Calculated properties

Crystal & Theory & C–H distance in the transition state, breaking bond [Å] & Magnitude of the TS imaginary frequency with the slab atoms held fixed [1/cm] & net atomic Bader charges summed over the adsorbate in the transition state [e] & Zero-point energy contribution to the forward activation barrier [eV] \\
\hline
the reaction CHCCCHCHO* → CHCCCHCO* + H* on Ir(100) & rev-vdW-DF2 & 1.34 & 152 & -0.56 & -0.12 \\